DFT results

FrCrC2O6 (space group R-3, No. 148) by r2SCAN+U → VB effective density of states at room temperature 1e+21 per cm³, energy separation to the next valence band of the same spin 0.00 eV, depth of the opposite-spin valence-band top below the VBM 0.49 eV
CrPbKF6 (space group P-31c, No. 163) by r2SCAN+U → VB effective density of states at room temperature 2.1e+20 per cm³, energy separation to the next valence band of the same spin 0.01 eV, depth of the opposite-spin valence-band top below the VBM 1.17 eV
(NH4)2V3O8 (space group P4bm) by r2SCAN+U+rVV10 → VB effective density of states at room temperature 4.7e+20 per cm³, energy separation to the next valence band of the same spin 0.00 eV, depth of the opposite-spin valence-band top below the VBM 2.12 eV
MnNiZnF6 (space group P-31c, No. 163) by r2SCAN+U → VB effective density of states at room temperature 2.6e+20 per cm³, energy separation to the next valence band of the same spin 0.00 eV, depth of the opposite-spin valence-band top below the VBM 1.50 eV
UIn2Br4Cl2 (space group C2/m, No. 12) by r2SCAN+U → VB effective density of states at room temperature 1.2e+20 per cm³, energy separation to the next valence band of the same spin 0.01 eV, depth of the opposite-spin valence-band top below the VBM 0.33 eV
FeNa6S4 (space group P6_3mc, No. 186) by r2SCAN → VB effective density of states at room temperature 7e+20 per cm³, energy separation to the next valence band of the same spin 1.47 eV, depth of the opposite-spin valence-band top below the VBM 0.01 eV
Ba4NiTc2O12 (space group R-3m) by r2SCAN+U → VB effective density of states at room temperature 4.1e+20 per cm³, energy separation to the next valence band of the same spin 0.00 eV, depth of the opposite-spin valence-band top below the VBM 0.05 eV
PuTl3S3 (space group P2_1/m, No. 11) by r2SCAN+rVV10 → VB effective density of states at room temperature 5.8e+19 per cm³, energy separation to the next valence band of the same spin 0.22 eV, depth of the opposite-spin valence-band top below the VBM 1.23 eV
GdKRb2Cl6 (space group Fm-3m, No. 225) by r2SCAN+rVV10 → VB effective density of states at room temperature 8.4e+20 per cm³, energy separation to the next valence band of the same spin 0.00 eV, depth of the opposite-spin valence-band top below the VBM 0.00 eV
Np3RbO9 (space group Pm, No. 6) by r2SCAN → VB effective density of states at room temperature 1.8e+20 per cm³, energy separation to the next valence band of the same spin 0.70 eV, depth of the opposite-spin valence-band top below the VBM 1.30 eV
PuNaRbBr6 (space group P-31c, No. 163) by r2SCAN+rVV10 → VB effective density of states at room temperature 1.5e+20 per cm³, energy separation to the next valence band of the same spin 0.00 eV, depth of the opposite-spin valence-band top below the VBM 0.39 eV
U3ZnRb2S8 (space group R3m, No. 160) by r2SCAN+rVV10 → VB effective density of states at room temperature 1.3e+21 per cm³, energy separation to the next valence band of the same spin 0.00 eV, depth of the opposite-spin valence-band top below the VBM 1.66 eV
AmKSiS4 (space group P2_1, No. 4) by r2SCAN+rVV10 → VB effective density of states at room temperature 2.4e+20 per cm³, energy separation to the next valence band of the same spin 0.01 eV, depth of the opposite-spin valence-band top below the VBM 0.70 eV
VInPbCl6 (space group P312, No. 149) by r2SCAN+U+rVV10 → VB effective density of states at room temperature 1.2e+20 per cm³, energy separation to the next valence band of the same spin 0.35 eV, depth of the opposite-spin valence-band top below the VBM 0.20 eV
Cr2O5 (space group P212121) by r2SCAN+U → VB effective density of states at room temperature 1.9e+20 per cm³, energy separation to the next valence band of the same spin 0.00 eV, depth of the opposite-spin valence-band top below the VBM 1.06 eV
rhombohedral perovskite lanthanum cobalt oxide by r2SCAN+U → VB effective density of states at room temperature 8.6e+19 per cm³, energy spacing of the two uppermost valence bands 0.06 eV, depth of the opposite-spin valence-band top below the VBM 0.01 eV
LiNpSb2O8 (space group Cmmm) by r2SCAN → VB effective density of states at room temperature 1.1e+20 per cm³, energy separation to the next valence band of the same spin 0.37 eV, depth of the opposite-spin valence-band top below the VBM 1.52 eV
CrRb2I2Cl2 (space group Cmce, No. 64) by r2SCAN+U+rVV10 → VB effective density of states at room temperature 1.9e+20 per cm³, energy separation to the next valence band of the same spin 0.00 eV, depth of the opposite-spin valence-band top below the VBM 1.27 eV
NaCeS2 (space group R-3m) by r2SCAN → VB effective density of states at room temperature 2.6e+21 per cm³, energy separation to the next valence band of the same spin 2.07 eV, depth of the opposite-spin valence-band top below the VBM 2.05 eV
RaNiIO6 (space group P312) by r2SCAN → VB effective density of states at room temperature 1.8e+20 per cm³, energy separation to the next valence band of the same spin 0.88 eV, depth of the opposite-spin valence-band top below the VBM 0.58 eV
Am3FeO6 (space group Cmc2_1, No. 36) by r2SCAN+U → VB effective density of states at room temperature 5.3e+19 per cm³, energy separation to the next valence band of the same spin 0.14 eV, depth of the opposite-spin valence-band top below the VBM 2.30 eV
VSn2Br6 (space group P2_1/c, No. 14) by r2SCAN+U+rVV10 → VB effective density of states at room temperature 9.2e+20 per cm³, energy separation to the next valence band of the same spin 0.00 eV, depth of the opposite-spin valence-band top below the VBM 0.98 eV
CaCuC2O6 (space group P-1, No. 2) by r2SCAN → VB effective density of states at room temperature 1.1e+20 per cm³, energy separation to the next valence band of the same spin 0.71 eV, depth of the opposite-spin valence-band top below the VBM 0.17 eV
NiPbK2O4 (space group C2, No. 5) by r2SCAN+U → VB effective density of states at room temperature 1.2e+20 per cm³, energy separation to the next valence band of the same spin 0.29 eV, depth of the opposite-spin valence-band top below the VBM 0.02 eV
C8H6CuN8 (space group C2/c) by r2SCAN+rVV10 → VB effective density of states at room temperature 3.9e+20 per cm³, energy separation to the next valence band of the same spin 0.00 eV, depth of the opposite-spin valence-band top below the VBM 0.04 eV
Np3YCs4S8 (space group R-3m, No. 166) by r2SCAN+rVV10 → VB effective density of states at room temperature 6.4e+19 per cm³, energy separation to the next valence band of the same spin 0.00 eV, depth of the opposite-spin valence-band top below the VBM 2.18 eV
UAuCsS3 (space group Cmcm, No. 63) by r2SCAN+rVV10 → VB effective density of states at room temperature 1.9e+20 per cm³, energy separation to the next valence band of the same spin 0.00 eV, depth of the opposite-spin valence-band top below the VBM 0.90 eV
BiEuSr2Na3P2 (space group Amm2, No. 38) by r2SCAN+rVV10 → VB effective density of states at room temperature 3.1e+20 per cm³, energy separation to the next valence band of the same spin 0.00 eV, depth of the opposite-spin valence-band top below the VBM 0.76 eV
Pu2Fr2O7 (space group C2/m, No. 12) by r2SCAN → VB effective density of states at room temperature 8.6e+19 per cm³, energy separation to the next valence band of the same spin 0.51 eV, depth of the opposite-spin valence-band top below the VBM 0.65 eV
UNiCaS3 (space group Cmcm, No. 63) by r2SCAN → VB effective density of states at room temperature 6.3e+19 per cm³, energy separation to the next valence band of the same spin 0.16 eV, depth of the opposite-spin valence-band top below the VBM 0.43 eV
C26H32Cl2N4NiO2 (space group P-1) by r2SCAN+rVV10 → VB effective density of states at room temperature 1.2e+20 per cm³, energy separation to the next valence band of the same spin 0.37 eV, depth of the opposite-spin valence-band top below the VBM 0.39 eV
RhZn2F8 (space group C2/m, No. 12) by r2SCAN → VB effective density of states at room temperature 3e+20 per cm³, energy separation to the next valence band of the same spin 0.04 eV, depth of the opposite-spin valence-band top below the VBM 0.27 eV